First-principles data

1. C₁₅H₁₇F₂NO in P1̄: r²SCAN+rVV10 absolute value of the nuclear quadrupole coupling constant of nitrogen 5.90 MHz, highest-frequency N NQR line 4.48 MHz
2. C₂₂H₃₂CdN₁₂O₁₀ in P1̄: r²SCAN+rVV10 ⟨q_Bader⟩(Cd) 1.45 e, ⟨q_Bader⟩(C) 0.59 e, ⟨q_Bader⟩(O) -1.26 e, ⟨q_Bader⟩(N) -0.92 e, ⟨q_Bader⟩(H) 0.29 e
3. Ni₂ScCaSi₄ in Amm2: r2SCAN bulk modulus B0 118 GPa
4. Cu₄Na₃S₄ in Pbam: r2SCAN ε2^inter(3 eV) 2.1, ε2^inter(5 eV) 4.9
5. C₃₂H₂₈Br₂N₈O₂ in P1̄: r²SCAN+rVV10 N 2p electron count per atom (filled states) 3.3, occupied N 2p band centre relative to the VBM -4.12 eV, Br 4p electron count per atom (filled states) 5.0, occupied Br 4p band centre relative to the VBM -2.42 eV
6. Ba₄AsH₅ in C2/m: r²SCAN+rVV10 electron effective mass mn* (density of states) 1.5 m_e, effective density of states in the conduction band at room temperature 4.5e+19 cm^-3, energy separation to the next conduction band 0.19 eV, hole effective mass mp* 1.9 m_e, valence-band density-of-states effective mass 4.6 m_e, valence-band effective DOS at room temperature 2.5e+20 cm^-3
7. ZrTi2NiIr2Al3 in Amm2: r2SCAN color coordinate L* 78, a* 3, CIELAB b* 1, C* (CIELAB color) 3
8. C₄H₁₁NO₄ in P2₁: r²SCAN+rVV10 C 2p electron count per atom (filled states) 2.6, occupied C 2p band centre relative to the VBM -4.96 eV, H 1s electron count per atom (filled states) 0.6, occupied H 1s band centre relative to the VBM -5.72 eV, O 2p electron count per atom (filled states) 4.8, occupied O 2p band centre relative to the VBM -3.10 eV